Crystal & Space group & Case & Functional & Remark & Electron effective mass m* [m0] \\
\hline
tetragonal HgAl2S4 & #82 & same cell size and shape as HgGa2S4 & SCAN & - & 0.28 \\
InSbSeTe2 & - & two-dimensional structure & revPBE & - & 0.33 \\
Ta2O5 & Pmm2 & - & DFT (PBE) & - & 0.57 \\
orthorhombic Na2PtO2 & #71 & -1.2% biaxial strain parallel to (001) & DFT (LDA) & - & 0.83 \\
orthorhombic Rb5LiS6 & #38 & - & DFT (PBE) & - & 0.77 \\
tetragonal Sr2TiSnO6 & #87 & -4.5% (100) biaxial strain, out-of-plane dimension fixed & DFT (PBEsol) & doubtful & 0.94 \\
rhombohedral ordered Sn0.2Si0.8C & #160 & [11-20] axis strained uniaxially by -1.5% & DFT (PBEsol) & - & 0.38 \\
La3Al3N2O6 & Cm & +3% uniaxial strain along [010], other dimensions held & DFT (PBEsol) & - & 0.45 \\
monoclinic ScInSi2O7 & #5 & -1% biaxial strain parallel to (010) & DFT (PBE) & - & 0.55 \\
tetragonal ordered K0.5NaLi0.5O & #107 & - & DFT (PBEsol) & - & 0.37 \\
KAlF4 & I-4m2 & - & revPBE & - & 0.62 \\
orthorhombic ordered GaP0.75As0.25 & #38 & at a pressure of 6 GPa & DFT (r2SCAN) & - & 0.34 \\
Hf2ZrS6 & P-3m1 & +4.5% shear strain between [11-20] and [1-100] & PBE+D3(BJ) & - & 0.52 \\
Sn2OF2 & C2/m & - & r2SCAN+rVV10 & - & 0.78 \\
monoclinic ordered In0.5GaAl0.5O3 & #8 & - & DFT (PBEsol) & - & 0.24 \\
orthorhombic indium orthoniobate (InNbO4) & #65 & +1% biaxial strain parallel to (001) & DFT (LDA) & - & 0.60 \\
SnZnO2 & Pm & - & DFT (PBE) & - & 0.44 \\
monoclinic ordered ZnGe0.5Si0.5N2 & #4 & [001]–[010] shear strain: +4.5% & DFT (PBEsol) & - & 0.26 \\
LaTaO4 & Cmc21 & - & DFT (r2SCAN) & - & 1.51 \\
Ga5Al3Te8 & P3m1 & - & PBE+D3(BJ) & - & 0.30 \\
Ba3Sc2S6 & I4/mmm & - & DFT (PBE) & - & 1.00 \\
α-Bi2SeO5 & Aem2 & - & r2SCAN+D3(BJ) & doubtful & 0.75 \\
PbGeO2 & P4/nmm & - & DFT (LDA) & - & 0.34 \\
CaSnTi2O6 & Amm2 & - & DFT (r2SCAN) & doubtful & 1.41 \\